Simulation summary

compound & system & method & atomic-sphere-projected spin magnetic moment of the chlorine at 12.9 fs into the trajectory [Bohr magnetons] & atomic-sphere-projected spin magnetic moment of the chlorine at 23.67 fs into the trajectory [Bohr magnetons] & atomic-sphere-projected spin magnetic moment of the chlorine at 39.07 fs into the trajectory [Bohr magnetons] & atomic-sphere-projected spin magnetic moment of the chlorine at 65.47 fs into the trajectory [Bohr magnetons] & atomic-sphere-projected spin magnetic moment of the chlorine at 98.47 fs into the trajectory [Bohr magnetons] & atomic-sphere-projected spin magnetic moment of the chlorine at 212.87 fs into the trajectory [Bohr magnetons] \\
\hline
Si(111), with one H on each top Si atom, then modified (added HCl: 2.6 per nm²) & recoil ejection of Cl from the surface, kick along the outward normal to the Cl atom, which has 1 Cl-Si bond to the surface and is outermost, 1.15 nm² cell at 0 K, one trajectory after a recoil of 3.997 eV & r2SCAN molecular dynamics & 0.00 & 0.00 & 0.00 & 0.00 & 0.06 & 0.07 \\